Computed values

| Crystal | Theory | d_min(W–Ti) [Å] |
|---|---|---|
| TiN(100) with W in place of one Ti atom 2.2 Å below the surface | rev-vdW-DF2 | 2.89 |